Task: estimate the r²SCAN+rVV10 result for Sr2GaBr [P21/m].
Answer: ε2 at 3 eV excluding the intraband (Drude) term 4.7 and ε2 at 5 eV excluding the intraband (Drude) term 3.1

Task: estimate the r²SCAN+rVV10 result for GaSeS [P1].
Answer: band gap pressure coefficient 71.9 meV/GPa, computed hydrostatic deformation potential of the gap (dE_g/dlnV) -1.75 eV, computed rate of change of the minimum vertical gap with the natural logarithm of volume -1.76 eV and bulk modulus 24.3 GPa

Task: estimate the r2SCAN result for Y4PdS2 [Cmcm].
Answer: Y–S nearest-neighbor distance 2.73 angstrom and Y–Pd nearest-neighbor distance 2.84 angstrom

Task: estimate the r2SCAN result for Sc2CuAu [Fm-3m].
Answer: bare Drude plasma energy 4.79 eV, lowest bulk plasmon energy 12.50 eV, plasmonic figure of merit −ε′/ε″ at 633 nm 0.59, solar energy absorption of an opaque layer 41 %, VLT (10 nm film) 61 % and interband ε2 averaged over 800–2500 nm 20

Task: estimate the r2SCAN result for SrTiF₆·2H₂O [P2₁/c].
Answer: Vzz at the Sr nucleus 2.49 ×10²¹ V/m², Sr quadrupolar asymmetry parameter ηQ 0.23, abs(CQ) for Sr 18.3 MHz, highest NQR transition frequency for Sr 3.04 MHz, Vzz at the Ti nucleus 1.05 ×10²¹ V/m² and Ti quadrupolar asymmetry parameter ηQ 0.38

Q: What does r2SCAN give for BaPt₂GeBi [P2₁/m]?
A: The interband ε2 averaged over 800–2500 nm is 29.

Q: What does HSE06 give for AgSn₂TeS₃ [R3̄m]?
A: The computed minimum direct band gap is 1.05 eV, the computed Eg (with SOC) is 0.49 eV and the computed spin-orbit-corrected direct band-gap energy is 1.03 eV.

Q: What does r²SCAN+U shifted to the HSE06 gap give for MgMnSnO₄ [Imma]?
A: The computed excess of the optical onset over the energy gap is 1.80 eV, the threshold energy for direct absorption of 10 per micrometer is 5.12 eV, the direct absorption coefficient at 589 nm is 0.18 per μm and the theoretical maximum power conversion efficiency of a 0.5 μm thick solar cell from direct absorption is 5.9 %.